Q: What does DFT-PBEsol give for orthorhombic CdP2 (carriers: holes, per-atom: 0.1)?
A: The superconducting T_c at 0.1 holes/atom is 16.4 K, the superconducting critical temperature T_c at a hole doping of 0.1 per atom (anisotropic theory) is 17.4 K, the e-ph coupling parameter with 0.1 electrons removed per atom is 1.21 and the logarithmic average phonon frequency ω_log at 0.1 holes per atom is 14.7 meV.

Q: What does DFT-PBEsol give for rhombohedral NaMo3Re3Te6Se2 (R3) (carriers: holes, per-atom: 0.1)?
A: The superconducting T_c at 0.1 holes/atom is 18.8 K, the superconducting critical temperature T_c at a hole doping of 0.1 per atom (anisotropic theory) is 19.2 K, the e-ph coupling parameter with 0.1 electrons removed per atom is 1.65 and the logarithmic average phonon frequency ω_log at 0.1 holes per atom is 11.2 meV.